DFT results

r2SCAN+rVV10 predicts that Hf(NMe2)4 on the clean Rh(111) surface (coverage 1.01 per nm², intact) has a net Bader charge of the adsorbate of 0.26 e and a change in work function on adsorption (ΔΦ) of -1.87 eV.
rev-vdW-DF2 predicts that CH2C(O)CHC(C)O/Ru(10-11) has a net Bader charge of the adsorbate of -1.63 e, a Δφ on adsorption at 0.93 nm² per adsorbate of -0.40 eV and a highest harmonic wavenumber of the adsorbate of 3095 cm^-1.
r2SCAN+rVV10 predicts that PH2(tBu) adsorbed on α-cristobalite SiO2(101) with 4.9 single silanols per nm² (coverage 0.61 per nm², intact) has a net Bader charge of the adsorbate of 0.08 e and an adsorption-induced vacuum level shift of -0.38 eV.
rev-vdW-DF2 gives Al(N(CH3)2) adsorbed on Mo(111) a net Bader charge of the adsorbate of 0.18 e, a Δφ on adsorption at 1.2 nm² per adsorbate of -0.36 eV and a highest harmonic wavenumber of the adsorbate of 2976 cm^-1.
rev-vdW-DF2 predicts that atomic F adsorbed on Ir(211) precovered with 7.3 CO per nm² (1.09 nm² cell) (remark: the layer rearranges into a lower form than its reference) has a net Bader charge of the adsorbate of -0.57 e, a ΔΦ_ads of 0.15 eV and a highest harmonic wavenumber of the adsorbate of 502 cm^-1.
r2SCAN+rVV10 gives WCl5 on an unpassivated Si(100) wafer surface, p(2×2) with buckled dimers (coverage 0.85 per nm², intact) (remark: at best metastable, as a reacted form is lower in r2SCAN+rVV10) a net Bader charge of the adsorbate of -1.61 e, an adsorption-induced vacuum level shift of 0.14 eV and a modulus of the adsorbate's Hirshfeld-projected spin magnetic moment of 2.84 μ_B.